First-principles data

According to MACE-MPA-0 (machine-learned potential), ScPd2Ga [Cmcm, orthorhombic] (remark: without LO-TO splitting) has an ω_max(Γ) of 232 1/cm.